Simulation summary

rhombohedral Lu2Te3 [R-3, no. 148] was studied in DD-r2SCANH, where its computed widest gap near the Fermi level equals 1.859 eV and its computed gap between filled and empty levels equals 1.859 eV.